Simulation summary

Formula & Space group & Case & Functional & Heat-capacity-weighted anharmonic linewidth-to-frequency ratio in percent \\
\hline
Sr4LaO(BO3)3 & Cm & at 300 K & r²SCAN & 4.7 \\